Relaxed structures from a DFT study of these cases:
- an O vacancy with added F near the interface of monoclinic HfO2(001) on amorphous SiO2
- an O vacancy near the interface of monoclinic HfO2(001) on amorphous SiO2

They can include metastable forms and reference structures, such as a clean host or a free molecule. Learned potentials proposed many of the starting structures, and made any amorphous part.

A periodic cell (FHf50O177Si39, charge +1), relaxed in r2SCAN:
267
Lattice="11.4649 0 0 0.1224 11.5557 0 0 0 26.6217" pbc="T T T"
O 10.508 1.838 0.105
O 0.534 4.091 0.051
O 2.892 8.655 0.079
O 7.942 8.841 0.087
O 3.465 11.344 0.082
O 1.187 6.739 0.205
O 6.189 4.19 0.307
O 2.801 2.324 0.505
O 9.62 5.322 0.466
O 0.598 9.317 0.518
O 7.465 0.249 0.621
O 5.468 7.035 0.718
Hf 5.688 11.415 0.696
Hf 3.563 6.792 0.938
Hf 10.002 9.024 0.972
Hf 0.796 2.239 1.222
Hf 7.792 4.49 1.258
Hf 9.136 0.787 1.403
Hf 4.753 3.212 1.393
Hf 2.421 10.108 1.544
Hf 0.136 5.59 1.576
Hf 6.83 7.993 1.666
O 1.208 0.323 1.77
O 8.324 2.68 1.815
O 3.634 4.917 1.752
O 5.868 9.734 1.885
O 10.627 7.352 1.987
O 5.484 1.452 2.359
O 10.143 10.69 2.396
O 0.92 3.779 2.541
O 7.753 6.173 2.459
O 3.297 8.354 2.555
O 10.828 1.748 2.739
O 8.62 8.674 2.714
O 6.308 4.018 2.829
O 1.671 6.272 2.818
O 3.873 10.972 2.77
O 3.554 2.86 3.226
O 10.312 5.107 3.203
O 8.149 0.554 3.284
O 1.263 9.743 3.268
O 5.885 7.576 3.478
Hf 0.222 0.004 3.654
Hf 7.153 2.289 3.692
Hf 2.625 4.624 3.696
Hf 9.496 6.972 3.704
Hf 4.844 9.351 3.744
Hf 3.98 1.06 4.027
Hf 1.778 7.936 4.122
Hf 8.675 10.301 4.097
Hf 10.866 3.355 4.151
Hf 6.323 5.692 4.171
O 1.946 0.789 4.409
O 8.863 3.034 4.507
O 4.328 5.388 4.479
O 6.661 10.023 4.459
O 11.231 7.561 4.552
O 5.87 1.313 5.035
O 10.556 10.552 5.044
O 1.317 3.637 5.101
O 8.226 5.929 5.111
O 3.654 8.249 5.153
O 11.158 1.47 5.34
O 4.378 10.725 5.346
O 6.607 3.779 5.392
O 2.068 6.08 5.411
O 8.955 8.387 5.372
O 3.602 2.047 5.909
O 1.368 8.972 5.917
O 8.286 11.302 5.925
O 10.503 4.388 5.952
O 5.961 6.599 6.049
Hf 1.599 1.736 6.288
Hf 8.487 4.052 6.345
Hf 10.858 8.617 6.34
Hf 6.285 10.96 6.295
Hf 3.932 6.356 6.374
Hf 9.912 0.414 6.707
Hf 5.324 2.748 6.719
Hf 3.112 9.653 6.739
Hf 0.78 5.061 6.782
Hf 7.706 7.347 6.785
O 2.145 11.447 7.049
O 8.979 2.235 7.136
O 4.373 4.533 7.145
O 6.725 9.127 7.109
O 11.314 6.849 7.226
O 10.885 10.274 7.644
O 6.215 1.047 7.659
O 1.661 3.348 7.719
O 8.577 5.652 7.764
O 4.007 7.955 7.767
O 4.785 10.52 7.935
O 0.104 1.285 7.96
O 7.023 3.623 8
O 2.445 5.918 8.035
O 9.355 8.189 8.041
O 8.822 0.073 8.518
O 2.008 9.297 8.504
O 4.287 2.429 8.559
O 11.158 4.699 8.622
O 6.666 7.028 8.684
Hf 7.914 1.867 8.903
Hf 5.668 8.803 8.94
Hf 1.093 11.107 8.884
Hf 3.323 4.206 8.971
Hf 10.23 6.504 9.065
Hf 4.704 0.589 9.291
Hf 0.164 2.886 9.376
Hf 7.109 5.201 9.425
Hf 2.488 7.552 9.445
Hf 9.377 9.832 9.353
O 2.709 0.243 9.691
O 7.395 9.513 9.746
O 9.64 2.427 9.876
O 5.102 4.894 9.861
O 0.52 7.113 9.905
O 11.254 10.115 10.207
O 6.592 0.832 10.253
O 2.032 3.162 10.323
O 8.965 5.361 10.39
O 4.424 7.727 10.399
O 7.334 3.287 10.544
O 5.136 10.223 10.513
O 0.468 0.984 10.566
O 2.826 5.592 10.621
O 9.675 7.895 10.755
O 4.324 1.585 11.11
O 2.098 8.845 11.101
O 8.965 10.952 11.14
O 11.252 3.865 11.26
O 6.721 6.134 11.538
Hf 2.319 1.201 11.554
Hf 9.215 3.623 11.588
Hf 4.714 5.923 11.61
Hf 7.056 10.451 11.604
Hf 0.103 8.256 11.699
Hf 6.138 2.19 11.794
Hf 10.75 11.531 11.835
Hf 3.837 9.465 11.894
Hf 1.567 4.573 12.016
Hf 8.409 7.04 12.399
O 7.539 8.772 12.425
O 2.999 11.13 12.388
O 5.017 3.85 12.469
O 1.445 6.859 12.53
O 10.998 9.833 12.72
O 9.64 1.646 12.794
O 7.202 0.655 12.878
O 2.555 2.884 12.895
O 3.971 7.74 13.031
O 7.613 3.061 13.071
O 9.345 4.957 13.083
O 5.432 10.501 13.079
O 0.673 0.645 13.195
O 3.286 5.397 13.245
O 10.48 7.091 13.214
Si 8.252 1.682 13.641
Si 4.025 3.126 13.555
O 0.487 4.772 13.646
Si 2.683 6.877 13.566
O 4.784 1.608 13.679
Si 10.602 5.58 13.915
Si 5.008 0.025 14.242
O 1.549 9.781 14.29
O 8.036 6.936 14.424
Si 0.78 11.249 14.49
O 4.038 3.681 15.044
O 2.207 7.337 15.052
O 3.893 11.049 15.098
O 10.723 11.008 15.07
O 8.21 1.598 15.268
O 6.151 0.117 15.379
O 10.415 5.366 15.515
Si 1.548 8.738 15.54
O 8.873 9.132 15.68
O 1.46 0.309 15.789
Si 8.253 7.625 15.832
O 11.468 8.655 16.013
Si 10.297 9.796 16.063
Si 6.913 1.251 16.214
Si 2.871 11.03 16.327
O 5.999 2.58 16.451
Si 4.641 3.442 16.5
O 6.818 7.663 16.662
O 2.474 9.475 16.673
Si 10.36 5.843 17.041
O 9.152 6.917 17.02
O 4.93 4.932 17.107
O 3.452 2.81 17.383
O 0.309 6.515 17.484
O 3.366 0.179 17.637
O 10.204 10.384 17.555
O 7.225 0.659 17.686
O 6.334 9.78 18.017
Si 6.519 8.21 18.114
O 10.118 4.687 18.186
O 2.774 6.197 18.188
Si 4.261 5.697 18.327
Si 3.037 1.593 18.359
O 1.473 1.666 18.715
O 5.343 6.954 18.724
Si 1.265 6.437 18.77
Si 7.033 11.061 18.787
Si 10.053 10.632 19.13
O 10.691 0.436 19.529
O 7.279 7.927 19.543
O 8.458 10.698 19.466
F 4.385 4.822 19.628
O 1.328 7.801 19.595
O 3.971 1.739 19.655
Si 10.774 4.428 19.671
O 0.723 5.242 19.716
Si 0.38 1.496 19.902
O 5.91 11.385 19.886
O 11.077 2.901 20.043
O 10.75 9.427 19.957
O 7.252 5.385 20.217
Si 6.381 6.716 20.15
Si 0.738 8.974 20.514
O 1.823 10.189 20.473
Si 4.802 0.824 20.691
O 9.759 4.952 20.826
O 1.182 1.05 21.256
O 5.374 6.835 21.383
O 5.845 1.76 21.474
Si 8.293 5.021 21.459
O 3.675 0.049 21.586
Si 2.194 11.283 21.63
O 5.261 4.217 22.021
O 7.775 3.61 22.095
O 0.59 8.491 22.052
Si 6.277 3.01 22.377
Si 5.014 5.72 22.55
O 8.183 6.282 22.5
O 3.523 5.839 23.078
O 1.716 10.629 23.052
Si 0.751 9.34 23.424
O 5.988 5.956 23.805
O 6.115 2.461 23.894
Si 7.407 6.687 23.904
O 10.764 9.803 23.934
O 7.148 8.243 24.191
O 10.164 0.701 24.317
O 11.208 3.005 24.417
O 1.752 4.598 24.36
Si 3.236 5.168 24.549
O 8.282 10.469 24.503
O 3.564 1.46 24.584
O 1.341 8.406 24.596
O 10.789 5.547 24.732
Si 9.82 10.777 24.8
Si 4.854 2.444 24.899
O 4.225 3.922 24.882
Si 0.354 4.359 25.062
O 8.219 6.051 25.137
Si 11.104 1.625 25.205
Si 7.281 9.454 25.288
O 1.15 1.101 25.655
O 3.447 6.224 25.69
Si 9.718 6.243 25.723
O 5.94 10.219 25.711
Si 2.784 1.119 25.971
O 10.159 7.751 25.982
Si 1.387 8.223 26.198
O 5.25 1.856 26.373
O 9.993 10.77 26.416

A periodic cell (FHf50O177Si39, charge +1), relaxed in r2SCAN:
267
Lattice="11.4649 0 0 0.1224 11.5557 0 0 0 26.6217" pbc="T T T"
O 10.495 1.838 0.104
O 0.526 4.087 0.051
O 2.885 8.65 0.086
O 7.937 8.841 0.103
O 3.454 11.33 0.083
O 1.174 6.736 0.194
O 6.164 4.177 0.299
O 2.781 2.309 0.502
O 9.639 5.311 0.519
O 0.592 9.317 0.51
O 7.454 0.255 0.621
O 5.463 7.024 0.743
Hf 5.678 11.414 0.704
Hf 3.555 6.793 0.954
Hf 10.001 9.025 0.978
Hf 0.783 2.24 1.224
Hf 7.768 4.495 1.25
Hf 9.125 0.792 1.404
Hf 4.738 3.205 1.391
Hf 2.414 10.107 1.548
Hf 0.14 5.592 1.585
O 3.621 4.909 1.746
Hf 6.83 7.991 1.68
O 1.2 0.322 1.771
O 8.315 2.69 1.81
O 5.868 9.733 1.889
O 10.637 7.36 1.996
O 5.482 1.453 2.36
O 10.139 10.695 2.395
O 0.922 3.78 2.542
O 7.755 6.17 2.466
O 3.301 8.36 2.561
O 10.822 1.754 2.741
O 8.622 8.675 2.72
O 6.302 4.025 2.824
O 1.687 6.282 2.814
O 3.874 10.976 2.767
O 3.555 2.863 3.229
O 10.333 5.122 3.227
O 8.149 0.563 3.286
O 1.26 9.745 3.27
O 5.893 7.584 3.493
Hf 0.223 0.01 3.654
Hf 7.155 2.3 3.692
Hf 2.629 4.627 3.698
Hf 9.504 6.978 3.712
Hf 4.847 9.358 3.748
Hf 3.983 1.062 4.028
Hf 1.784 7.941 4.128
Hf 8.678 10.307 4.098
Hf 10.87 3.361 4.156
Hf 6.328 5.694 4.177
O 1.949 0.793 4.407
O 8.866 3.046 4.506
O 4.332 5.396 4.476
O 6.665 10.034 4.458
O 11.239 7.564 4.561
O 5.876 1.32 5.035
O 10.56 10.558 5.045
O 1.323 3.643 5.101
O 8.234 5.935 5.119
O 3.66 8.255 5.157
O 11.162 1.476 5.338
O 4.383 10.733 5.346
O 6.612 3.787 5.388
O 2.074 6.086 5.414
O 8.961 8.394 5.374
O 3.607 2.053 5.906
O 1.376 8.982 5.918
O 8.292 11.306 5.929
O 10.511 4.391 5.962
O 5.969 6.598 6.056
Hf 1.605 1.744 6.286
Hf 8.492 4.063 6.349
Hf 10.865 8.627 6.341
Hf 6.292 10.967 6.297
Hf 3.939 6.363 6.378
Hf 9.919 0.423 6.708
Hf 5.33 2.754 6.718
Hf 3.121 9.659 6.742
Hf 0.787 5.07 6.786
Hf 7.715 7.352 6.79
O 2.155 11.454 7.045
O 8.985 2.243 7.132
O 4.378 4.538 7.141
O 6.73 9.13 7.103
O 11.331 6.863 7.235
O 10.896 10.283 7.645
O 6.226 1.055 7.66
O 1.668 3.359 7.715
O 8.591 5.658 7.776
O 4.019 7.963 7.769
O 4.795 10.527 7.935
O 0.115 1.297 7.952
O 7.03 3.634 7.998
O 2.459 5.926 8.043
O 9.366 8.199 8.035
O 8.841 0.088 8.523
O 4.293 2.435 8.549
O 2.018 9.303 8.506
O 11.169 4.714 8.628
O 6.679 7.039 8.688
Hf 7.928 1.879 8.903
Hf 5.682 8.813 8.942
Hf 1.105 11.119 8.877
Hf 3.336 4.214 8.975
Hf 10.25 6.522 9.068
Hf 4.722 0.601 9.289
Hf 0.18 2.899 9.372
Hf 7.117 5.212 9.433
Hf 9.396 9.839 9.352
Hf 2.509 7.563 9.45
O 2.726 0.246 9.683
O 7.41 9.535 9.732
O 9.655 2.446 9.871
O 5.109 4.899 9.862
O 0.545 7.113 9.924
O 11.275 10.129 10.207
O 6.61 0.842 10.256
O 2.044 3.175 10.312
O 8.979 5.396 10.416
O 4.442 7.736 10.398
O 0.479 0.997 10.547
O 7.35 3.299 10.539
O 5.155 10.236 10.518
O 2.84 5.607 10.64
O 9.704 7.926 10.735
O 4.338 1.615 11.09
O 2.126 8.86 11.107
O 8.985 10.96 11.14
O 11.274 3.878 11.265
Hf 2.332 1.211 11.534
O 6.73 6.125 11.524
Hf 9.235 3.633 11.589
Hf 4.727 5.933 11.621
Hf 7.08 10.456 11.605
Hf 0.133 8.269 11.707
Hf 6.154 2.2 11.792
Hf 10.768 11.543 11.825
Hf 3.865 9.48 11.901
Hf 1.576 4.593 12.029
Hf 8.44 7.029 12.352
O 7.554 8.758 12.385
O 3.051 11.158 12.386
O 5.028 3.855 12.49
O 1.479 6.906 12.583
O 11.028 9.85 12.722
O 9.661 1.661 12.795
O 7.226 0.671 12.887
O 2.556 2.894 12.864
O 4.023 7.745 13.028
O 0.713 0.668 13.148
O 7.627 3.079 13.056
O 9.381 4.936 13.099
O 5.484 10.505 13.094
O 10.504 7.081 13.175
O 3.312 5.413 13.274
Si 4.019 3.103 13.54
O 4.79 1.598 13.646
Si 8.272 1.709 13.641
Si 2.735 6.902 13.591
O 0.513 4.796 13.668
Si 10.617 5.593 13.931
Si 5.052 0.039 14.246
O 1.617 9.819 14.272
O 8.104 6.917 14.359
Si 0.851 11.292 14.456
O 3.93 3.574 15.051
O 2.322 7.394 15.096
O 3.965 10.998 15.105
O 10.809 11.042 15.061
O 8.234 1.674 15.271
O 6.16 0.234 15.404
O 10.436 5.402 15.54
Si 1.607 8.793 15.536
O 8.952 9.142 15.546
O 1.551 0.41 15.708
Si 8.266 7.671 15.744
O 11.519 8.641 15.945
Si 10.355 9.792 15.993
Si 6.93 1.372 16.226
Si 2.916 11.107 16.308
O 6.032 2.73 16.441
O 6.789 7.824 16.406
Si 4.636 3.544 16.476
O 2.442 9.585 16.699
O 4.854 5.132 16.841
O 9.077 6.941 16.986
Si 10.293 5.88 17.066
O 3.548 2.97 17.507
O 10.233 10.336 17.497
O 3.43 0.31 17.579
O 0.22 6.567 17.562
O 7.247 0.793 17.705
O 4.604 7.725 17.678
Si 6.131 8.352 17.747
Si 4.164 6.2 17.79
O 6.356 9.92 17.858
O 10.039 4.729 18.228
O 2.673 5.965 18.21
Si 3.09 1.684 18.371
O 1.516 1.723 18.695
Si 7.065 11.107 18.722
Si 1.211 6.389 18.807
Si 10.086 10.591 19.067
F 5.037 5.702 19.234
O 6.665 7.706 19.167
O 8.486 10.683 19.388
O 10.759 0.381 19.454
O 1.394 7.746 19.632
O 4.001 1.751 19.689
Si 10.727 4.396 19.689
O 0.671 5.204 19.752
Si 0.4 1.48 19.852
O 10.779 9.378 19.898
O 5.955 11.385 19.86
O 11.028 2.849 19.98
Si 6.257 6.525 20.134
O 7.386 5.442 20.315
Si 0.761 8.946 20.498
O 1.84 10.164 20.45
Si 4.837 0.797 20.684
O 9.804 4.884 20.931
O 1.204 1.034 21.207
O 5.388 6.823 21.436
O 5.872 1.73 21.49
O 3.698 0.014 21.56
Si 8.353 5.014 21.581
Si 2.211 11.267 21.599
O 5.247 4.213 21.936
O 0.58 8.494 22.043
O 7.762 3.607 22.156
Si 6.257 3.006 22.373
Si 5.012 5.687 22.573
O 8.269 6.237 22.656
O 1.724 10.627 23.025
O 3.523 5.82 23.092
Si 0.755 9.345 23.413
O 6.005 5.852 23.822
O 6.056 2.493 23.893
O 10.774 9.813 23.933
Si 7.392 6.636 23.995
O 7.092 8.19 24.246
O 10.128 0.7 24.322
O 11.225 2.985 24.412
O 1.7 4.671 24.358
O 8.278 10.415 24.49
O 3.534 1.442 24.583
Si 3.202 5.179 24.569
O 1.344 8.413 24.59
O 10.706 5.505 24.744
Si 9.807 10.765 24.797
Si 4.808 2.439 24.907
O 4.152 3.907 24.908
Si 0.321 4.357 25.066
Si 11.09 1.609 25.205
O 8.152 6.034 25.284
Si 7.266 9.433 25.304
O 1.128 1.066 25.655
O 3.452 6.24 25.697
O 5.934 10.216 25.719
Si 9.692 6.226 25.773
Si 2.759 1.098 25.974
O 10.143 7.737 25.991
Si 1.385 8.222 26.193
O 5.225 1.845 26.37
O 9.978 10.764 26.413

A periodic cell (FHf50O177Si39, charge -1), relaxed in r2SCAN:
267
Lattice="11.4649 0 0 0.1224 11.5557 0 0 0 26.6217" pbc="T T T"
O 10.489 1.834 0.112
O 0.518 4.087 0.068
O 2.877 8.652 0.096
O 7.928 8.834 0.113
O 3.449 11.329 0.099
O 1.173 6.737 0.205
O 6.153 4.174 0.315
O 2.772 2.307 0.515
O 9.623 5.31 0.524
O 0.582 9.311 0.524
O 7.454 0.254 0.621
Hf 5.679 11.409 0.69
O 5.448 7.024 0.765
Hf 3.537 6.788 0.957
Hf 9.985 9.024 0.985
Hf 0.772 2.241 1.24
Hf 7.753 4.501 1.265
Hf 9.116 0.798 1.418
Hf 4.722 3.2 1.399
Hf 0.121 5.595 1.597
Hf 2.398 10.105 1.567
O 3.6 4.907 1.749
Hf 6.811 8 1.696
O 1.183 0.322 1.78
O 8.305 2.696 1.82
O 5.842 9.742 1.893
O 10.62 7.364 2.008
O 5.462 1.45 2.366
O 10.12 10.699 2.4
O 7.735 6.178 2.478
O 0.901 3.784 2.553
O 3.279 8.36 2.576
O 10.804 1.757 2.749
O 8.604 8.682 2.732
O 6.286 4.027 2.838
O 1.664 6.284 2.827
O 3.842 10.974 2.793
O 3.539 2.87 3.235
O 10.308 5.127 3.231
O 8.132 0.572 3.292
O 1.236 9.749 3.285
O 5.881 7.599 3.51
Hf 0.201 0.018 3.674
Hf 7.137 2.308 3.712
Hf 2.61 4.635 3.713
Hf 9.481 6.987 3.732
Hf 4.825 9.368 3.769
Hf 3.96 1.069 4.044
Hf 8.655 10.316 4.118
Hf 10.846 3.37 4.174
Hf 6.308 5.702 4.198
Hf 1.763 7.945 4.152
O 1.921 0.812 4.407
O 8.843 3.048 4.525
O 4.309 5.416 4.475
O 6.64 10.055 4.464
O 11.216 7.565 4.58
O 5.856 1.335 5.048
O 1.298 3.659 5.102
O 8.214 5.951 5.133
O 10.536 10.573 5.054
O 3.638 8.272 5.174
O 11.136 1.493 5.349
O 6.594 3.805 5.403
O 2.054 6.1 5.422
O 8.938 8.409 5.383
O 4.361 10.747 5.362
O 3.581 2.061 5.905
O 1.352 8.986 5.938
O 8.263 11.323 5.935
O 10.483 4.412 5.963
O 5.944 6.604 6.068
Hf 1.576 1.761 6.303
Hf 6.263 10.984 6.321
Hf 8.465 4.07 6.385
Hf 3.912 6.379 6.4
Hf 10.836 8.641 6.367
Hf 9.878 0.449 6.743
Hf 5.301 2.77 6.736
Hf 0.758 5.086 6.807
Hf 7.686 7.362 6.821
Hf 3.094 9.675 6.774
O 2.12 11.465 7.036
O 4.339 4.55 7.126
O 6.695 9.142 7.097
O 8.95 2.264 7.165
O 11.329 6.894 7.275
O 6.195 1.065 7.686
O 1.629 3.375 7.704
O 10.861 10.298 7.653
O 8.564 5.663 7.797
O 3.993 7.971 7.788
O 4.766 10.546 7.946
O 0.081 1.314 7.957
O 6.99 3.64 8.021
O 9.342 8.206 8.038
O 2.429 5.937 8.05
O 8.802 0.109 8.533
O 4.256 2.462 8.526
O 2.001 9.331 8.543
O 11.119 4.726 8.614
O 6.661 7.064 8.697
Hf 1.093 11.165 8.902
Hf 7.864 1.896 8.969
Hf 3.314 4.239 8.996
Hf 5.664 8.846 8.96
Hf 10.214 6.534 9.103
Hf 4.687 0.638 9.324
Hf 0.126 2.921 9.389
Hf 9.399 9.858 9.37
Hf 7.073 5.216 9.482
Hf 2.478 7.572 9.488
O 2.691 0.33 9.657
O 7.395 9.568 9.706
O 5.062 4.969 9.835
O 9.606 2.444 9.889
O 0.536 7.035 10.007
O 11.284 10.176 10.203
O 6.549 0.866 10.33
O 1.972 3.264 10.291
O 4.425 7.794 10.424
O 8.943 5.434 10.458
O 5.124 10.248 10.533
O 0.464 1.043 10.563
O 7.302 3.32 10.587
O 2.824 5.679 10.648
O 9.722 7.95 10.713
O 4.26 1.757 11.023
O 8.989 10.976 11.116
O 11.183 3.929 11.238
O 2.102 8.781 11.17
O 6.689 6.159 11.499
Hf 2.323 1.3 11.573
Hf 9.147 3.589 11.63
Hf 4.68 6.03 11.634
Hf 7.072 10.454 11.609
Hf 0.158 8.208 11.791
Hf 10.768 11.533 11.838
Hf 6.012 2.15 11.969
Hf 1.438 4.714 11.999
Hf 3.868 9.454 11.965
Hf 8.437 7.007 12.312
O 7.586 8.745 12.325
O 3.053 11.175 12.254
O 5.055 3.961 12.474
O 10.961 9.811 12.698
O 9.652 1.662 12.792
O 2.511 3.047 12.809
O 1.502 6.833 12.787
O 7.293 0.55 12.915
O 0.705 0.786 13.14
O 7.588 2.994 13.113
O 9.291 4.886 13.139
O 10.492 6.981 13.105
O 4.007 7.662 13.086
O 5.495 10.344 13.106
O 3.285 5.351 13.242
O 4.91 1.407 13.537
Si 3.791 3.792 13.491
Si 8.271 1.628 13.668
O 0.417 4.692 13.679
Si 10.548 5.529 13.951
Si 2.702 7.013 13.972
O 1.608 10.029 14.106
Si 5.22 11.51 14.225
O 8.156 6.948 14.312
Si 0.862 11.441 14.473
O 4.018 3.448 15
O 10.819 11.119 15.043
O 3.967 10.944 15.051
Si 1.633 8.787 15.172
O 8.243 1.566 15.295
O 6.191 0.071 15.419
O 3.119 6.35 15.447
O 8.95 9.197 15.499
O 10.402 5.411 15.562
O 11.518 8.61 15.612
O 1.598 0.468 15.73
Si 8.253 7.725 15.697
Si 10.409 9.772 15.883
Si 6.924 1.236 16.234
Si 2.915 11.024 16.248
O 6.754 7.857 16.264
O 6.052 2.603 16.454
Si 4.676 3.466 16.464
O 2.361 9.509 16.494
O 4.867 5.029 16.832
Si 3.781 6.256 16.907
O 9.043 6.998 16.954
Si 10.25 5.932 17.079
O 3.547 2.8 17.399
O 4.483 7.65 17.363
O 10.402 10.191 17.44
O 3.431 0.13 17.576
O 0.149 6.655 17.58
Si 5.991 8.177 17.629
O 7.234 0.626 17.705
O 6.271 9.735 17.931
O 2.642 5.936 18.016
O 10.003 4.758 18.222
Si 3.127 1.548 18.309
O 1.556 1.603 18.664
Si 1.258 6.352 18.717
Si 7.059 10.919 18.702
O 6.485 7.376 18.958
Si 10.139 10.473 18.992
F 5.116 5.147 19.318
O 8.53 10.497 19.276
O 10.751 0.303 19.397
O 4.071 1.632 19.608
Si 10.745 4.363 19.643
O 1.456 7.653 19.647
O 0.699 5.148 19.653
Si 0.401 1.408 19.781
O 11.044 2.794 19.864
Si 6.115 6.185 19.949
O 10.836 9.301 19.879
O 6.038 11.278 19.911
O 7.458 5.394 20.308
O 1.882 10.094 20.44
Si 0.814 8.863 20.477
Si 4.887 0.721 20.654
O 9.858 4.79 20.943
O 1.183 0.97 21.163
O 5.365 6.678 21.308
O 5.891 1.67 21.488
O 3.832 11.543 21.542
Si 8.385 4.972 21.558
Si 2.225 11.227 21.561
O 5.215 4.117 21.996
O 0.606 8.457 22.042
O 7.768 3.575 22.174
Si 6.272 2.949 22.373
Si 5.011 5.644 22.505
O 8.339 6.182 22.665
O 1.736 10.608 23.005
O 3.538 5.795 23.091
Si 0.767 9.331 23.393
O 6.012 5.862 23.755
O 6.071 2.422 23.902
Si 7.412 6.608 23.948
O 10.786 9.811 23.919
O 7.127 8.168 24.237
O 10.131 0.695 24.33
O 11.229 2.985 24.429
O 1.722 4.653 24.388
O 8.287 10.402 24.494
O 3.527 1.436 24.597
Si 3.231 5.168 24.564
O 1.339 8.416 24.599
O 10.72 5.507 24.763
Si 9.819 10.752 24.794
Si 4.817 2.421 24.904
O 4.178 3.894 24.922
Si 0.332 4.356 25.08
Si 11.088 1.606 25.214
O 8.144 6.018 25.273
Si 7.275 9.409 25.294
O 1.124 1.061 25.668
O 3.461 6.227 25.703
O 5.944 10.2 25.713
Si 9.677 6.218 25.771
Si 2.754 1.097 25.987
O 10.129 7.729 26.001
Si 1.377 8.224 26.199
O 5.22 1.835 26.38
O 9.982 10.753 26.411
